At the PET-OMat-S (machine-learned potential) level, Ge substituting for As in chalcopyrite CdSiAs2 (I-42d) (1 in 16) shows a ΔE_sub of 0.8 eV. At the BLYP level, Hg substituting for In (next to 2 N) in In5NAs4 (Imm2) (1 in 15) (remark: doubtful: it includes the strain energy of another functional's geometry) shows a ΔE_sub of 1.3 eV. According to r2SCAN+rVV10, a Se dopant on a Si site in CdI2-type silicon(IV) sulfide (P-3m1, No. 164) (1 out of 9) (remark: doubtful: it includes the strain energy of another functional's geometry) has a ΔE_sub of 3.0 eV. At the PBEsol level, a Zn dopant on a Cu site in CuHg2InS4 (Pmn2_1, No. 31) (1 out of 4) shows a ΔE_sub of -0.2 eV. According to PET-OMAD-S (machine-learned potential), a Si dopant on a Ga site in Sc4RuCu2Ga (R-3m, No. 166) (1 out of 4) has a ΔE_sub of -0.3 eV. According to HSE06, a Cd dopant on a Sb site in stephanite (Ag5SbS4) (1 out of 4) (remark: doubtful: it includes the strain energy of another functional's geometry) has a ΔE_sub of 0.9 eV. At the PBEsol level, a Cd dopant on an In site in LaPtPdIn (R3m, No. 160) (1 out of 8) shows a ΔE_sub of 0.4 eV. According to PET-OMat-S (machine-learned potential), Sb substituting for Si (site 2 of 2) in SiO2 (Cc) (1 in 12) has a ΔE_sub of 6.0 eV. At the optB88-vdW level, a Zn dopant on a Mg site in Mg3Rh3Ge (R-3m, No. 166) (1 out of 12) (remark: doubtful: it includes the strain energy of another functional's geometry) shows a ΔE_sub of 0.0 eV. According to PBEsol, a Hf dopant on an Y site in YRhH6 (R-3m, No. 166) (1 out of 8) has a ΔE_sub of 2.6 eV. According to r²SCAN, a Mn dopant on a Ru site (next to 11 Cu and 1 Ru) in Ru3Cu8 (C2/m, No. 12) (1 out of 9) has a ΔE_sub of -1.4 eV. At the PBEsol level, a Ba dopant on a Sr site in SrHg3 (P6_3/mmc, No. 194) (1 out of 6) shows a ΔE_sub of 0.0 eV.